First-principles data

At the DFT-LDA level, a neutral Se interstitial in beta-indium(II) selenide (under -4.5% of biaxial strain in the (0001) plane, 32-atom cell, In-rich) (remark: doubtful: it includes the strain energy of another functional's geometry) shows a formation energy of 1.23 eV.
At the DFT (PBE) level, a slab model of the (100) surface of titania (TiO2) (about 9 Å thick) shows a length of lattice vector a of 2.970 Å, a lattice parameter b of 4.648 Å, an average nearest-neighbor distance ⟨d_NN⟩ of 1.856 Å and a geometric thickness (center to center of the outermost atoms) of 8.912 Å.
According to revPBE, K1 O8 Rb1 Tc2 in I-4 has an isotropic aggregate V_S of 1.451 km/s and a Θ_D (elastic) of 174.3 K.
According to DFT (PBE), the (001) surface plane of elemental silicon (Si) in C2/m (11.1 Å film, hydrogen-capped) has an E_vac − E_CBM of 3.91 eV.
According to DFT (PBE), a neutral vacant O site (site 3 of 4) in hafnium titanate (HfTiO4) in P21 (24-atom cell) has an average outward breathing displacement of the defect's nearest neighbours of 0.033 Å and a largest host-atom relaxation distance of 0.173 Å.
At the PET-OMat-S (machine-learned potential) level, Ge2 Sb1 Sc3 Se4 Te4 in C222 shows a frequency of the highest optical mode at Γ in the computed cell of 230.7 cm⁻¹.
At the DFT (PBEsol) level, Nb1 P1 S1 in C2/m (remark: doubtful: the average over energy may be far from the value at the Fermi level itself, and can even change the other way) shows an average DOS within approximately ±0.4 eV of the Fermi level of 0.518 states/eV per atom.
According to PW91, the (010) surface of PbZnS2 in Cm (3.8 Å film) (remark: doubtful: the cells may differ in a second way, such as a distortion that only some of them made, so their differences needn't come from the stated change) has an E_vac − E_VBM of 5.58 eV.